Computed values

Crystal; Symmetry; System; Method; Average volume per atom [Å3/atom]
Ni2 Zn3 Zr1; No. 191; -; r2SCAN meta-GGA; 14.0
Au1 Pt5; No. 123; +2.4% biaxial strain in the (001) plane; HSE12; 15.4
Ag1 Pd2 Zn1; No. 225; at 16 GPa; BEEF-vdW; 14.4
Al1 As3 B1 Ga1; No. 156; -3% biaxial strain in the (0001) plane; SevenNet-0 (machine-learned potential); 19.2